First-principles data

compound, system, method, remark, result
amorphous In-Ga-Zn-O (In:Ga:Zn = 5:1:3), "O atom (neighbours Ga at 1.79 Å (which has 4 O), Zn at 1.92 Å (5 O), In at 2.20 Å (6 O)), quenched, defect-free, sample ID 5, 1 eV broadening applied, energy calibrant: measured ZnO peak", r2SCAN with half a core hole, such values missed their lab check; a learned potential made the glass, O K-edge absorption onset at a cross section of 0.25 Mb 532.18 eV; O K-edge XAS centroid (528–548 eV) 538.79 eV; position of the 1st of 2 absorption peaks at the O K edge 535.0 eV; hν at the 2nd of 2 O K-edge absorption maxima 538.8 eV
surface reaction WCl₆_ad → WCl₅_ad + Cl_ad on Si-terminated WSi₂(112) (tetragonal phase) in the presence of 7.2 coadsorbed H per nm², simulation cell of 1.24 nm² in the surface plane, harmonic transition-state theory on RPBE//rev-vdW-DF2, "the layer rearranges into a higher form than its reference, and a lower one may exist; a ligand has nearly left the adsorbed molecule; no saddle, and the path may rise further; may be too fast, as any rise to the separated fragments isn't counted", "log10(k1/s⁻¹), forward step, T = 200 °C 13.0; log10(k1/s⁻¹), forward step, T = 300 °C 13.1; log10(k1/s⁻¹), forward step, T = 400 °C 13.1"
interstitial O near the interface of orthorhombic Hf0.5Zr0.5O2(100) on amorphous Al2O3, "4.1 Å into the amorphous Al2O3 from interface 1, bonded to 3 Al at charge 0, bonded to 3 Al at charge -2, Fermi level at the VBM of orthorhombic Hf0.5Zr0.5O2, against O2 molecules", HSE06, one site in one model; not checked against measurements, formation energy of the defect with charge q = -2 5.42 eV
amorphous In-Ga-Zn oxide (In:Ga:Zn = 3:1:1), "Ga atom (with a share of the trapped electrons; neighbours O at 1.87, 1.91 and 1.95 Å; nearest metal In at 2.63 Å; 1.64 Å from the defect) at an O vacancy with one H 4.0 Å away (charge -1; as H on metal; the missing O was bonded to 2 In and 2 Zn; the metals nearest to the vacant site are Ga at 1.6 Å, In at 1.6 Å, Zn at 2.1 Å, Ga at 3.2 Å and Zn at 3.4 Å)", LAK on r2SCAN geometries, "such values missed their lab check; a learned potential made the glass; it may ionize in a larger cell; metals trap two of the electrons, and in HSE06 such forms are almost never as stable as charge +1", ⁷¹Ga NMR quadrupolar coupling parameter C_Q -20.7 MHz; EFG asymmetry parameter η 0.54